Simulation summary

Formula & System & Functional & Remark & log10 of the net rate per site in s⁻¹ at 150 °C, ignoring competing reactions & log10 of the net rate per site in s⁻¹ at 250 °C, ignoring competing reactions & log10 of the net rate per site in s⁻¹ at 350 °C, ignoring competing reactions & log10 of the net rate per site in s⁻¹ at 450 °C, ignoring competing reactions \\
\hline
clean Ru(0001) & reaction Si(OH)(OtBu)3 → Si(OtBu)3* + OH* (Si(OH)(OtBu)3 = tris(tert-butoxy)(hydroxy)silane), 1.01 nm² cell, gas at 10 Pa & transition-state theory on optB88-vdW//r2SCAN+rVV10 & r2SCAN+rVV10 missed its lab check on sticking probabilities; a lower path may exist; crowded by its periodic images; the product can fall back, so it assumes a further step that takes 1 s; with estimated vibrations & -1.6 & -1.4 & -2.2 & -4.0 \\